Simulation summary

Calculations on rhombohedral C3Cr5Mg2 [R-3m] (nonmagnetic calculation) with r²SCAN yield an atomic volume of 11.3 Å^3/atom.
Calculations on hexagonal Co2SbTe [P-6m2] with r²SCAN yield an atomic volume of 18.3 Å^3/atom.
With a study of an altermagnet's splitting in HSE06 (with r2SCAN's k-mesh correction), we obtain for β-CoO4S (remark: from a coarse k-mesh) an average altermagnetic splitting ⟨ΔE⟩ from HSE06 of 0.014 eV.
With r2SCAN+rVV10, we obtain for Y2Mn2Te5 [C2/m] a magnetic moment per atom of 0.00 Bohr magnetons per atom.
Calculations on orthorhombic Hf2O5Ti [Pbca] with r2SCAN+U yield a formation energy of -3.52 eV atom⁻¹.
Calculations on tetragonal FeSn4Ta [P4/nbm] with r²SCAN yield a formation energy of 0.16 eV atom⁻¹.
Calculations on rhombohedral Ir2S3Si3 [R-3] with r²SCAN yield a crystal density of 6.88 g cm⁻³, a decomposition energy (negative if stable) of 2 meV/atom and a cohesive energy of 5.37 eV atom⁻¹.
With r2SCAN+rVV10, we obtain for ScPtAs [F-43m] a magnetic moment per atom of 0.00 Bohr magnetons per atom.